* a-HfO2 (6.7 OH/nm²), band of the Hf-O stretch of OH bonded to Hf and Mo (mixed with the skeletal bend at Mo bonded to Cl and four O; Hf-O stretch of O bonded to Hf and Mo; one mode per cell) at the reacting site after the step O-H* + MoO2Cl2 → O-MoO2Cl* + HCl, 1.2 nm² surface cell: PBEsol (remark: not checked against measurements; one small patch, and a learned potential made the glass; the product may have lower forms; less sure, as it couples to atoms that were held; rough, from few k-points) infrared intensity (per cell, summed over both in-plane directions) 60 km/mol
* gaseous TaBr4, name: tantalum tetrabromide: G0W0@ωB97X-D3(BJ)//ωB97X-D3(BJ) (remark: not checked against measurements) binding energy of occupied level 1 (counted from the highest, with levels of like energy grouped) 7.2 eV, binding energy of occupied level 2 (counted from the highest, with levels of like energy grouped) 10.9 eV, binding energy of occupied level 3 (counted from the highest, with levels of like energy grouped) 11.8 eV, binding energy of occupied level 4 (counted from the highest, with levels of like energy grouped) 11.9 eV, binding energy of occupied level 5 (counted from the highest, with levels of like energy grouped) 12.4 eV, binding energy of occupied level 6 (counted from the highest, with levels of like energy grouped) 12.4 eV